Simulation summary

At the r2SCAN ΔSCF on r2SCAN+rVV10 geometries level, a C atom (in a molecule with no bond to the surface; bonded to 3 H and C; one of 2 alike) of intact adsorbed Hf(MeCp)2Me(OMe) on hydroxylated α-Al2O3(0001) surface with 15.3 bridging OH groups per nm² (coverage = 0.73/nm2) (remark: not checked against measurements) shows a core-level C 1s binding-energy shift (relative to C bonded to 3 H and C in gaseous Hf(MeCp)2Me(OMe)) of -1.01 eV, an initial-state part of the C 1s shift (relative to C bonded to 3 H and C in gaseous Hf(MeCp)2Me(OMe)) of -0.25 eV and a final-state (screening) part of the C 1s shift (relative to C bonded to 3 H and C in gaseous Hf(MeCp)2Me(OMe)) of -0.76 eV. At the r2SCAN + T-matrix and Boltzmann transport level, a substitutional Te atom in diamond-cubic Ge (neutral charge state) (remark: this method missed its lab check; sensitive to a small gap between the defect's levels) shows a lattice heat conductivity for 1 × 10¹⁷ defects per cubic centimetre at 300 K of 60.3 W/(m K), a lattice thermal conductivity κL (300 K, 1e18 defects/cm³) of 59.7 W/(m K), a lattice thermal conductivity (LTC) with 1 × 10^19 defects/cm^3 at T = 300 K of 54.9 W/(m K), a kph (300 K, defect conc. 1e20 cm⁻³) of 37.3 W/(m K) and a lattice thermal conductivity κL (300 K, 1e21 defects/cm³) of 15.1 W/(m K).